| formula | space group | system | theory | result |
|---|---|---|---|---|
| Ba3SrNb2O9 | P-3m1, #164 | +3% [11-20] uniaxial strain | DFT (r2SCAN) | a-axis lattice constant 5.980 angstrom; unit cell dimension c 7.526 angstrom; calculated density 5.809 g/cm3; average distance from each atom to its closest neighbor 2.171 angstrom; shortest Sr–neighbor distance in the first coordination shell 2.374 angstrom; longest Sr–X distance (X = first-shell neighbor) 2.407 angstrom |
| titanium orthosilicate | I-4, #82 | -1% (001) biaxial strain | DFT (PBEsol) | a-axis lattice constant 5.535 angstrom; unit cell dimension c 8.026 angstrom; calculated density 1.890 g/cm3; average distance from each atom to its closest neighbor 1.653 angstrom; shortest O–neighbor distance in the first coordination shell 1.624 angstrom; longest O–X distance (X = first-shell neighbor) 1.794 angstrom |